Computed values

Compound  System  Method  Remark  Result
clean TiN(100) surface  C atom (bonded to 3 H and N; one of 3 alike) of intact adsorbed NMe3, coverage 0.86 per nm²  r2SCAN ΔSCF on r2SCAN+rVV10 geometries  not checked against measurements  initial-state part of the C 1s shift (relative to C bonded to 3 H and N in gaseous NMe3, after adding the adsorbate-free surface's work function) 0.81 eV
H/Ru(0001) (1 ML, fcc hollow)  C atom (in C8H25N4Ti, which has no bond to the surface; bonded to 3 H and N; one of 8 alike) of reacted Ti(NMe2)4 (turned into C8H25N4Ti (with H from the slab, with no bond to the surface)), coverage 0.99 per nm²  r2SCAN ΔSCF on r2SCAN+rVV10 geometries  not checked against measurements; other products may be lower  initial-state part of the C 1s shift (relative to C bonded to 3 H and N in gaseous Ti(NMe2)4, after adding the adsorbate-free surface's work function) 2.62 eV